DFT results

We ran MACE-MPA-0 (machine-learned potential) on neutral V$_{Pt}$ in Rb$_2$PtH$_4$ (space group P4$_2$/mnm) (56-atom cell, from the pure elements) and found that its E$_{form}$ is 3.15 eV. We ran mBEEF on neutral V$_{Mo}$ (site 1 of 4) in MoO$_3$ (space group P1) (32-atom cell, Mo-rich) (remark: doubtful: it includes the strain energy of another functional's geometry) and found that its E$_{form}$ is 11.21 eV. When neutral S$_{i}$ in ordered SnS$_{1.2}$Se$_{0.8}$ (space group P$\bar{3}$m1) (45-atom cell, from the pure elements) is calculated with rVV10, the E$_{form}$ is 0.78 eV. We ran r²SCAN on neutral V$_{As}$ in SrAs (space group Immm) (32-atom cell, Sr-rich) and found that its E$_{form}$ is -0.47 eV. When neutral V$_{Te}$ in Sc$_4$C$_2$SbTe (space group P$\bar{6}$m2) (32-atom cell, from the pure elements) is calculated with LDA (remark: doubtful: it includes the strain energy of another functional's geometry), the E$_{form}$ is 2.47 eV. We ran rev-vdW-DF2 on neutral Cu$_{i}$ in MoSi$_2$C$_3$ (space group P6$_3$mc) (48-atom cell, from the pure elements) (remark: doubtful: it includes the strain energy of another functional's geometry) and found that its E$_{form}$ is 3.38 eV. We ran LDA on a neutral Se vacancy (next to 1 Be) in BeCdHg6Se8 (space group P-42m) (32-atom cell, from the pure elements) (remark: doubtful: it includes the strain energy of another functional's geometry) and found that its E$_{form}$ is 1.87 eV. We ran r²SCAN on neutral B$_{i}$ in Y$_6$Zn$_5$Sn (space group Immm) (24-atom cell, from the pure elements) and found that its E$_{form}$ is 0.77 eV. We ran SG4 on neutral Ta$_{Sn}$ (site 1 of 2) in TaSn$_3$S$_8$ (space group P$\bar{3}$m1) (36-atom cell, from the pure elements) (remark: doubtful: it includes the strain energy of another functional's geometry) and found that its E$_{form}$ is -1.40 eV. When neutral V$_{C}$ (next to 1 Cr, 1 Ta and 4 Zr) in CrZr$_2$TaC$_4$ (space group Cmmm) (32-atom cell, from the pure elements) is calculated with HSE (remark: doubtful: it includes the strain energy of another functional's geometry), the E$_{form}$ is 0.64 eV. When a neutral Ag vacancy in KAgF4 (space group I4/mcm) (24-atom cell, from the pure elements) is calculated with r²SCAN, the E$_{form}$ is 6.94 eV. When neutral V$_{Hf}$ (site 2 of 4) in Hf$_4$Ti$_2$CN$_5$ (space group P1) (24-atom cell, from the pure elements) is calculated with MACE-MPA-0 (machine-learned potential), the E$_{form}$ is 3.23 eV. When neutral Li$_{i}$ in ZrSiC$_2$ (space group P3m1) (36-atom cell, from the pure elements) is calculated with HSE (remark: doubtful: it includes the strain energy of another functional's geometry), the E$_{form}$ is 0.76 eV. When neutral V$_{Nb}$ in ordered Ta$_{0.5}$Nb$_{0.5}$W$_3$ (space group Cmmm) (32-atom cell, from the pure elements) is calculated with GGA-PBEsol, the E$_{form}$ is 4.70 eV. When neutral Ti$_{Mo}$ in Ti$_2$MoSi$_2$ (space group P4/mbm) (40-atom cell, from the pure elements) is calculated with OFR2 (remark: doubtful: it includes the strain energy of another functional's geometry), the E$_{form}$ is -0.40 eV. We ran r²SCAN on neutral H$_{i}$ in In$_6$GaN$_7$ (space group R$\bar{3}$) (28-atom cell, from the pure elements) and found that its E$_{form}$ is 1.21 eV. We ran r²SCAN on a neutral In vacancy in YSc2InN (space group P4/mmm) (30-atom cell, from the pure elements) and found that its E$_{form}$ is 4.12 eV. We ran LDA on neutral Ge$_{Si}$ (site 1 of 2) in Sn$_3$Ge$_3$Si (space group Cm) (42-atom cell, from the pure elements) (remark: doubtful: it includes the strain energy of another functional's geometry) and found that its E$_{form}$ is -0.25 eV. We ran r2SCAN+SOC on neutral V$_{La}$ in La$_2$RhPtP$_2$ (space group P3m1) (54-atom cell, from the pure elements) (remark: doubtful: it includes the strain energy of another functional's geometry) and found that its E$_{form}$ is 5.07 eV. We ran LAK on neutral V$_{Tl}$ in Pt$_5$TlAs (space group P4/mmm) (28-atom cell, from the pure elements) (remark: doubtful: it includes the strain energy of another functional's geometry) and found that its E$_{form}$ is 0.21 eV. We ran PET-MAD-S 1.6 (machine-learned potential) on neutral Ga$_{Sb}$ in Y$_8$GaSb$_3$Te$_4$ (space group R$\bar{3}$m) (32-atom cell, from the pure elements) and found that its E$_{form}$ is 1.62 eV. When a neutral N vacancy (site 1 of 2) in Ti8CN4 (space group R-3m) (26-atom cell, from the pure elements) is calculated with MACE-MPA-0 (machine-learned potential), the E$_{form}$ is 3.50 eV. We ran PET-MAD-S 1.6 (machine-learned potential) on a neutral H interstitial in Ag6ZnGa (space group P4/mmm) (32-atom cell, from the pure elements) and found that its E$_{form}$ is 0.70 eV. When a neutral O interstitial in Sn3Si4C3 (space group P1) (30-atom cell, from the pure elements) is calculated with AM05 (remark: doubtful: it includes the strain energy of another functional's geometry), the E$_{form}$ is -2.50 eV.